Compound & System & Method & Remark & Result \\
\hline
a free-standing (110) film of 8 cation layers cut from monoclinic (P21/c) HfO2 & with 3 HCl taken up on each face per 38 Å² cell & PBEsol on r²SCAN+rVV10 geometries & not checked against measurements & surface energy (mean of both faces, relative to the crystal and free HCl at 0 K) -0.2 J/m²; energy with respect to the bulk monoclinic (P21/c) phase and isolated HCl at 0 K -70.1 meV per cation; adsorption energy per HCl relative to the bare film (negative if favorable) -1.392 eV \\
vacuum-separated Hf0.5Zr0.5O2 (101) slab containing 8 cation planes and constructed from the nonpolar orthorhombic structure (space group Pbcn) & indices defined for lattice constants 4.9, 5.7, 5.2 Å, hafnium and zirconium occupying alternate planes, nothing adsorbed & HSE06 on r²SCAN+rVV10 geometries & not checked against measurements; it may have no barrier to the lower form; only metastable & surface energy (mean of both faces) 1.5 J/m²; ΔE_tot w.r.t. the bulk P21/c phase 575.8 meV per cation; magnitude of the vacuum-level step across the film 0.99 eV \\
free-standing (001) slab of tetragonal (P42/nmc) ZrO2 with 6 cation layers & indexed to lattice parameters 3.6, 3.6 and 5.2 Å, peroxo groups on both faces, from 1 added O per 26 Å² cell on each & one-shot HSE06 on r²SCAN+rVV10 orbitals and geometries & not checked against measurements & surface energy (mean of both faces, relative to the crystal and free O2 at 0 K) 1.4 J/m²; energy with respect to the bulk monoclinic (P21/c) phase and isolated O2 at 0 K 474.9 meV per cation; bulk energy of the parent phase with respect to monoclinic P21/c bulk 96.6 meV per cation; ΔE per O added as peroxide (from bare film + O2, ΔE < 0 favourable) 0.222 eV; ionization potential change ΔI compared with the bare slab (bulk valence band top to vacuum level, both faces averaged) 0.08 eV \\